First-principles data

- the reaction MoO2(acac)2* + O* → MoO2(acac)* + CH3C(O)2CHC(CH3)O* on Mo(110) precovered with 4.6 O per nm², 1.75 nm² cell, acac: acetylacetonate: rev-vdW-DF2 (remark: this method missed its lab check on clean surfaces' barriers; the barrier may be too high, as the path starts above the reactants' lowest state; the path may rise further; only an estimate, as no saddle converged) activation barrier from the separately adsorbed reactants 2.93 eV
- reaction of Rh(acac)3* with O* on Rh(100) to give Rh(CH$_{3}$C(O)CHC(CH$_{2}$)O)(acac)2* and OH*, acac: acetylacetonate: optB88-vdW//rev-vdW-DF2 (remark: the same calculation in rev-vdW-DF2 missed its lab check) activation barrier from the separately adsorbed reactants 0.91 eV
- reaction ZrCl$_{2}$* + H* → ZrCl* + HCl* on Al-terminated D023-ZrAl$_{3}$(110): rev-vdW-DF2 (remark: this method missed its lab check; a lower minimum lies just before the saddle) activation barrier from the separately adsorbed reactants 1.96 eV
- Langmuir–Hinshelwood step Ir(CH$_{2}$CHCH$_{2}$)$_{3}$* + O* → Ir(CH$_{2}$CHCH$_{2}$)$_{2}$* + CH$_{2}$CH(CH$_{2}$)O* on the (111) surface of Ir precovered with 5.0 O per nm², cell cross-section 1.61 nm^2: optB88-vdW//rev-vdW-DF2 (remark: the same calculation in rev-vdW-DF2 missed its lab check on clean surfaces' barriers; a lower path may have been missed; only an estimate, as no saddle converged) activation barrier from the separately adsorbed reactants 1.00 eV